Calculated properties

HSE06 + SOC predicts that holes in K₃CaHP₂O₈ (C2/m) has a Seebeck coefficient (1e+18 cm⁻³ doping, 900 K) of 842 μV/K, a Seebeck coefficient (1e+19 cm⁻³ doping, 900 K) of 644 μV/K, a Seebeck coefficient (1e+20 cm⁻³ doping, 900 K) of 446 μV/K and a Seebeck coefficient (1e+21 cm⁻³ doping, 900 K) of 254 μV/K. r²SCAN + SOC predicts that electrons in Li2SnTeO6 (Pnn2) has a Seebeck coefficient (1e+18 cm⁻³ doping, 900 K) of -538 μV/K, a Seebeck coefficient (1e+19 cm⁻³ doping, 900 K) of -341 μV/K and a Seebeck coefficient (1e+20 cm⁻³ doping, 900 K) of -159 μV/K. HSE06 + SOC gives holes in Rb₂CdO₂ (Pbcn) (remark: The holes are so heavy that they may hop rather than move in bands, which the calculation assumes) a Seebeck coefficient (1e+18 cm⁻³ doping, 900 K) of 870 μV/K, a Seebeck coefficient (1e+19 cm⁻³ doping, 900 K) of 672 μV/K, a Seebeck coefficient (1e+20 cm⁻³ doping, 900 K) of 474 μV/K and a Seebeck coefficient (1e+21 cm⁻³ doping, 900 K) of 276 μV/K. HSE06 + SOC predicts that holes in trirutile Al₂TeO₆ has a Seebeck coefficient (1e+18 cm⁻³ doping, 900 K) of 677 μV/K, a Seebeck coefficient (1e+19 cm⁻³ doping, 900 K) of 479 μV/K, a Seebeck coefficient (1e+20 cm⁻³ doping, 900 K) of 284 μV/K and a Seebeck coefficient (1e+21 cm⁻³ doping, 900 K) of 115 μV/K. r²SCAN + SOC gives holes in anticotunnite lithium oxide a Seebeck coefficient (1e+18 cm⁻³ doping, 900 K) of 850 μV/K, a Seebeck coefficient (1e+19 cm⁻³ doping, 900 K) of 652 μV/K, a Seebeck coefficient (1e+20 cm⁻³ doping, 900 K) of 454 μV/K and a Seebeck coefficient (1e+21 cm⁻³ doping, 900 K) of 262 μV/K. HSE06 + SOC gives CB electrons in TeSe₃O (P1) a Seebeck coefficient (1e+18 cm⁻³ doping, 900 K) of -744 μV/K, a Seebeck coefficient (1e+19 cm⁻³ doping, 900 K) of -546 μV/K, a Seebeck coefficient (1e+20 cm⁻³ doping, 900 K) of -347 μV/K and a Seebeck coefficient (1e+21 cm⁻³ doping, 900 K) of -147 μV/K. HSE06 + SOC predicts that holes in In₂Te₂Se (Cc) has a Seebeck coefficient (1e+18 cm⁻³ doping, 900 K) of 633 μV/K, a Seebeck coefficient (1e+19 cm⁻³ doping, 900 K) of 436 μV/K, a Seebeck coefficient (1e+20 cm⁻³ doping, 900 K) of 250 μV/K and a Seebeck coefficient (1e+21 cm⁻³ doping, 900 K) of 97 μV/K. HSE06 + SOC predicts that CB electrons in CsHgBr₃ (P3₁21) has a Seebeck coefficient (1e+18 cm⁻³ doping, 900 K) of -536 μV/K, a Seebeck coefficient (1e+19 cm⁻³ doping, 900 K) of -340 μV/K and a Seebeck coefficient (1e+20 cm⁻³ doping, 900 K) of -159 μV/K. r²SCAN + SOC predicts that CB electrons in C₁₄H₂₈N₂O₁₂Zn (P1̄) (remark: The electrons are so heavy that they may hop rather than move in bands, which the calculation assumes) has a Seebeck coefficient (1e+18 cm⁻³ doping, 900 K) of -711 μV/K, a Seebeck coefficient (1e+19 cm⁻³ doping, 900 K) of -513 μV/K, a Seebeck coefficient (1e+20 cm⁻³ doping, 900 K) of -313 μV/K and a Seebeck coefficient (1e+21 cm⁻³ doping, 900 K) of -93 μV/K. r²SCAN + SOC gives CB electrons in LiBaB₃S₆ (Cc) a Seebeck coefficient (1e+18 cm⁻³ doping, 900 K) of -744 μV/K, a Seebeck coefficient (1e+19 cm⁻³ doping, 900 K) of -546 μV/K, a Seebeck coefficient (1e+20 cm⁻³ doping, 900 K) of -347 μV/K and a Seebeck coefficient (1e+21 cm⁻³ doping, 900 K) of -145 μV/K. r²SCAN + SOC predicts that electrons in Ba3PtAl10O20 (C2/m) (remark: The electrons are so heavy that they may hop rather than move in bands, which the calculation assumes) has a Seebeck coefficient (1e+18 cm⁻³ doping, 900 K) of -792 μV/K, a Seebeck coefficient (1e+19 cm⁻³ doping, 900 K) of -594 μV/K, a Seebeck coefficient (1e+20 cm⁻³ doping, 900 K) of -395 μV/K and a Seebeck coefficient (1e+21 cm⁻³ doping, 900 K) of -199 μV/K. r²SCAN + SOC gives holes in strontium aluminate (C2) (remark: The holes are so heavy that they may hop rather than move in bands, which the calculation assumes) a Seebeck coefficient (1e+18 cm⁻³ doping, 900 K) of 881 μV/K, a Seebeck coefficient (1e+19 cm⁻³ doping, 900 K) of 682 μV/K, a Seebeck coefficient (1e+20 cm⁻³ doping, 900 K) of 484 μV/K and a Seebeck coefficient (1e+21 cm⁻³ doping, 900 K) of 286 μV/K. HSE06 + SOC predicts that holes in low-temperature argyrodite Li₆AsS₅I has a Seebeck coefficient (1e+18 cm⁻³ doping, 900 K) of 730 μV/K, a Seebeck coefficient (1e+19 cm⁻³ doping, 900 K) of 531 μV/K, a Seebeck coefficient (1e+20 cm⁻³ doping, 900 K) of 334 μV/K and a Seebeck coefficient (1e+21 cm⁻³ doping, 900 K) of 147 μV/K. HSE06 + SOC gives CB electrons in SbAsTe₃ (C2/m) a Seebeck coefficient (1e+18 cm⁻³ doping, 900 K) of -99 μV/K, a Seebeck coefficient (1e+19 cm⁻³ doping, 900 K) of -207 μV/K, a Seebeck coefficient (1e+20 cm⁻³ doping, 900 K) of -217 μV/K and a Seebeck coefficient (1e+21 cm⁻³ doping, 900 K) of -73 μV/K. HSE06 + SOC gives CB electrons in CaPtP (Pmc2₁) a Seebeck coefficient (1e+18 cm⁻³ doping, 900 K) of -28 μV/K, a Seebeck coefficient (1e+19 cm⁻³ doping, 900 K) of -37 μV/K, a Seebeck coefficient (1e+20 cm⁻³ doping, 900 K) of -105 μV/K and a Seebeck coefficient (1e+21 cm⁻³ doping, 900 K) of -89 μV/K. HSE06 + SOC gives electrons in Mg3Hf2TiN6 (C2/m) a Seebeck coefficient (1e+18 cm⁻³ doping, 900 K) of -658 μV/K, a Seebeck coefficient (1e+19 cm⁻³ doping, 900 K) of -460 μV/K, a Seebeck coefficient (1e+20 cm⁻³ doping, 900 K) of -266 μV/K and a Seebeck coefficient (1e+21 cm⁻³ doping, 900 K) of -99 μV/K. HSE06 + SOC gives holes in titanium trisulfide (Cmcm) a Seebeck coefficient (1e+18 cm⁻³ doping, 900 K) of 567 μV/K, a Seebeck coefficient (1e+19 cm⁻³ doping, 900 K) of 429 μV/K, a Seebeck coefficient (1e+20 cm⁻³ doping, 900 K) of 241 μV/K and a Seebeck coefficient (1e+21 cm⁻³ doping, 900 K) of 116 μV/K. HSE06 + SOC predicts that electrons in Te4O9 (R-3) has a Seebeck coefficient (1e+18 cm⁻³ doping, 900 K) of -648 μV/K, a Seebeck coefficient (1e+19 cm⁻³ doping, 900 K) of -450 μV/K, a Seebeck coefficient (1e+20 cm⁻³ doping, 900 K) of -255 μV/K and a Seebeck coefficient (1e+21 cm⁻³ doping, 900 K) of -81 μV/K. HSE06 + SOC predicts that holes in CuAsO₃ (R3̄) (remark: The holes are so heavy that they may hop rather than move in bands, which the calculation assumes) has a Seebeck coefficient (1e+18 cm⁻³ doping, 900 K) of -373 μV/K, a Seebeck coefficient (1e+19 cm⁻³ doping, 900 K) of -201 μV/K, a Seebeck coefficient (1e+20 cm⁻³ doping, 900 K) of 468 μV/K and a Seebeck coefficient (1e+21 cm⁻³ doping, 900 K) of 308 μV/K. HSE06 + SOC gives CB electrons in Mg₂AsPO₇ (Cm) a Seebeck coefficient (1e+18 cm⁻³ doping, 900 K) of -545 μV/K, a Seebeck coefficient (1e+19 cm⁻³ doping, 900 K) of -348 μV/K and a Seebeck coefficient (1e+20 cm⁻³ doping, 900 K) of -165 μV/K. r²SCAN + SOC predicts that holes in olivine-type Mg₂GeS₄ has a Seebeck coefficient (1e+18 cm⁻³ doping, 900 K) of 776 μV/K, a Seebeck coefficient (1e+19 cm⁻³ doping, 900 K) of 578 μV/K, a Seebeck coefficient (1e+20 cm⁻³ doping, 900 K) of 382 μV/K and a Seebeck coefficient (1e+21 cm⁻³ doping, 900 K) of 195 μV/K. r²SCAN + SOC gives CB electrons in germanium(IV) sulfate (C2/c) a Seebeck coefficient (1e+18 cm⁻³ doping, 900 K) of -677 μV/K, a Seebeck coefficient (1e+19 cm⁻³ doping, 900 K) of -480 μV/K, a Seebeck coefficient (1e+20 cm⁻³ doping, 900 K) of -286 μV/K and a Seebeck coefficient (1e+21 cm⁻³ doping, 900 K) of -122 μV/K. HSE06 + SOC gives holes in CsNaTiO₃ (Cmcm) a Seebeck coefficient (1e+18 cm⁻³ doping, 900 K) of 821 μV/K, a Seebeck coefficient (1e+19 cm⁻³ doping, 900 K) of 623 μV/K, a Seebeck coefficient (1e+20 cm⁻³ doping, 900 K) of 424 μV/K and a Seebeck coefficient (1e+21 cm⁻³ doping, 900 K) of 230 μV/K. HSE06 + SOC predicts that CB electrons in SrZr(BO₃)₂ (R3̄) has a Seebeck coefficient (1e+18 cm⁻³ doping, 900 K) of -810 μV/K, a Seebeck coefficient (1e+19 cm⁻³ doping, 900 K) of -612 μV/K, a Seebeck coefficient (1e+20 cm⁻³ doping, 900 K) of -413 μV/K and a Seebeck coefficient (1e+21 cm⁻³ doping, 900 K) of -216 μV/K. r²SCAN + SOC gives electrons in ZnBeS2 (I-42d) a Seebeck coefficient (1e+18 cm⁻³ doping, 900 K) of -569 μV/K, a Seebeck coefficient (1e+19 cm⁻³ doping, 900 K) of -374 μV/K, a Seebeck coefficient (1e+20 cm⁻³ doping, 900 K) of -205 μV/K and a Seebeck coefficient (1e+21 cm⁻³ doping, 900 K) of -92 μV/K. HSE06 + SOC gives electrons in YAgOTe (P4/nmm) a Seebeck coefficient (1e+18 cm⁻³ doping, 900 K) of -754 μV/K, a Seebeck coefficient (1e+19 cm⁻³ doping, 900 K) of -556 μV/K, a Seebeck coefficient (1e+20 cm⁻³ doping, 900 K) of -363 μV/K and a Seebeck coefficient (1e+21 cm⁻³ doping, 900 K) of -184 μV/K. HSE06 + SOC gives CB electrons in Sr₆Se₅S (C2/m) a Seebeck coefficient (1e+18 cm⁻³ doping, 900 K) of -628 μV/K, a Seebeck coefficient (1e+19 cm⁻³ doping, 900 K) of -430 μV/K, a Seebeck coefficient (1e+20 cm⁻³ doping, 900 K) of -237 μV/K and a Seebeck coefficient (1e+21 cm⁻³ doping, 900 K) of -78 μV/K. r²SCAN + SOC predicts that CB electrons in SrYO(BO₃) (Pnma) has a Seebeck coefficient (1e+18 cm⁻³ doping, 900 K) of -582 μV/K, a Seebeck coefficient (1e+19 cm⁻³ doping, 900 K) of -386 μV/K, a Seebeck coefficient (1e+20 cm⁻³ doping, 900 K) of -203 μV/K and a Seebeck coefficient (1e+21 cm⁻³ doping, 900 K) of -88 μV/K. HSE06 + SOC gives CB electrons in Ba₂BiSbO₆ (R3̄) a Seebeck coefficient (1e+18 cm⁻³ doping, 900 K) of -646 μV/K, a Seebeck coefficient (1e+19 cm⁻³ doping, 900 K) of -448 μV/K, a Seebeck coefficient (1e+20 cm⁻³ doping, 900 K) of -258 μV/K and a Seebeck coefficient (1e+21 cm⁻³ doping, 900 K) of -105 μV/K. HSE06 + SOC gives CB electrons in silver tantalate (R3̄c) a Seebeck coefficient (1e+18 cm⁻³ doping, 900 K) of -734 μV/K, a Seebeck coefficient (1e+19 cm⁻³ doping, 900 K) of -535 μV/K, a Seebeck coefficient (1e+20 cm⁻³ doping, 900 K) of -338 μV/K and a Seebeck coefficient (1e+21 cm⁻³ doping, 900 K) of -149 μV/K. r²SCAN + SOC predicts that electrons in 6H-CdI2 (P-3m1) has a Seebeck coefficient (1e+18 cm⁻³ doping, 900 K) of -661 μV/K, a Seebeck coefficient (1e+19 cm⁻³ doping, 900 K) of -463 μV/K, a Seebeck coefficient (1e+20 cm⁻³ doping, 900 K) of -268 μV/K and a Seebeck coefficient (1e+21 cm⁻³ doping, 900 K) of -102 μV/K. HSE06 + SOC gives holes in ScNbSi2O8 (I-4m2) a Seebeck coefficient (1e+18 cm⁻³ doping, 900 K) of 810 μV/K, a Seebeck coefficient (1e+19 cm⁻³ doping, 900 K) of 612 μV/K, a Seebeck coefficient (1e+20 cm⁻³ doping, 900 K) of 415 μV/K and a Seebeck coefficient (1e+21 cm⁻³ doping, 900 K) of 230 μV/K.